Computed values

| Crystal | Space group | System | Theory | Remark | Result |
|---|---|---|---|---|---|
| baddeleyite-type hafnium oxide | - | Mg-W pair (MgHf–WHf), charge -1, spin 1/2, about C1 symmetry, nucleus: O with 1 W at 1.93 Å and 2 Hf at 2.13 to 2.17 Å, 1.93 Å from the atom with the most spin | DD-PBE0 on HSE06 geometries | - | ¹⁷O Fermi contact term 3.05 MHz; axial component of the ¹⁷O hyperfine tensor, (A∥ − A_iso)/2 -5.43 MHz; ¹⁷O quadrupole coupling constant -2.58 MHz; net spin within the atom's Voronoi cell 0.033 electrons |
| α-alumina | - | Ca-Cu pair (Ca_{Al}–Cuᵢ), charge +2, spin 1, about C1 symmetry, nucleus: O with 1 Cu at 1.92 Å and 4 Al at 1.93 to 2.13 Å, 1.92 Å from the atom with the most spin | PBEsol on HSE06 geometries | - | ¹⁷O Fermi contact term -15.0 MHz; axial component of the ¹⁷O hyperfine tensor, (A∥ − A_iso)/2 -14.2 MHz; ¹⁷O quadrupole coupling constant -3.28 MHz; net spin within the atom's Voronoi cell 0.161 electrons |
| HZO (HfZrO₄) | Pc | Mg-Si pair (MgHf–SiHf), polar orthorhombic phase, Hf and Zr in alternate (001) planes, charge -1, spin 1/2, about C1 symmetry, nucleus: O with 2 Hf at 2.08 to 2.15 Å, 1 Zr at 2.20 Å and 1 O at 2.34 Å, 2.34 Å from the atom with the most spin | HSE | this charge is never the stable one | ¹⁷O Fermi contact term -41.7 MHz; axial component of the ¹⁷O hyperfine tensor, (A∥ − A_iso)/2 -35.7 MHz; ¹⁷O quadrupole coupling constant -2.10 MHz; EFG asymmetry parameter η 0.34; net spin within the atom's Voronoi cell 0.211 electrons; s-projected spin magnetization within the atom's PAW sphere 0.007 electrons |
| m-zirconia | - | Y-H pair (Y_{Zr}–Hᵢ), charge -1, spin 1/2, about C1 symmetry, nucleus: O with 4 Zr at 2.15 to 2.26 Å, 3.87 Å from the atom with the most spin | r²SCAN on HSE06 geometries | this charge is never the stable one; in a test radical the isotropic part was over 25% off the all-electron value | ¹⁷O Fermi contact term -2.89 MHz; axial component of the ¹⁷O hyperfine tensor, (A∥ − A_iso)/2 -2.83 MHz |
| rutile (titanium dioxide) | - | substitutional Os impurity at the Ti site (OsTi), charge +3, spin 1/2, about D2h symmetry, nucleus: O with 3 Ti at 1.85 to 2.00 Å, 4.61 Å from the atom with the most spin, mean of 4 alike | PBEsol on HSE06 geometries | - | ¹⁷O Fermi contact term -1.34 MHz; axial component of the ¹⁷O hyperfine tensor, (A∥ − A_iso)/2 -0.63 MHz; ¹⁷O quadrupole coupling constant 1.06 MHz; net spin within the atom's Voronoi cell 0.003 electrons |